Simulation summary

elementary step MoO$_2$Br$_2$* → MoOBr$_2$* + O* on Br-covered Mo(110) with 3.6 preadsorbed Br atoms per nm², 1.12 nm² cell by optB88-vdW//rev-vdW-DF2 (remark: the same calculation in rev-vdW-DF2 missed its lab check on clean surfaces' barriers; the layer rearranges into a higher form than its reference, and a lower one may exist; it may split as it lands) => E$_a$ from the adsorbed reactant 0.66 eV
Si(CH$_3$)$_3$(OC(CH$_3$)(CHC(CH$_3$)(O)))* → acac* + Si(CH$_3$)$_3$* on Ru(0001), acac: acetylacetonate by rev-vdW-DF2 (remark: this method missed its lab check) => E$_a$ from the adsorbed reactant 0.98 eV, transition-state energy referenced to the vapor-phase reactant -1.57 eV